LDA predicts that cubic Pd3V (Pm-3m, no. 221) (+4.5% [001] uniaxial strain, lateral dimensions fixed) (remark: doubtful) has a Fermi velocity averaged over the Fermi surface of 1.969 10⁵ m/s.

vdW-DF2 predicts that TaMoSSe3 (P-3m1) (at 8 GPa) has a computed bandgap energy of 0.0 eV.

LDA predicts that URh5Al2 (I4/mmm) has a heat of formation of -0.8 eV/atom.

PBEsol predicts that tetragonal Bi8CoZnRh2 (I4/mmm, no. 139) has a lowest zone-centre optic mode frequency (negative when imaginary) of 38.29 cm^-1.

PBEsol gives orthorhombic Cr3B4 (Immm, no. 71) a mean density of states in a window of roughly ±0.2 eV centred on E_F of 0.641 states/eV per atom.

OFR2 predicts that triclinic Ru2NbTa3 (P-1, no. 2) (remark: doubtful: it includes the strain energy of another functional's geometry) has a heat of formation of -0.3 eV/atom.

PET-OMAD-S (machine-learned potential) gives orthorhombic Nb4Ta5 (Fmmm, no. 69) (under uniaxial strain of -0.75% in the [010] direction) an atomic volume of 18 Å3/atom.

HSE06 predicts that tetragonal MoBaS4 (I41/a, no. 88) (ε_biax = +1.6% in the (001) plane) has a computed smallest valence-to-conduction band gap at the same k-point of 2.012 eV, an E_strained − E_unstrained of 1.815 meV atom⁻¹ and a ⟨σ_∥⟩ (tension positive) of 0.684 GPa.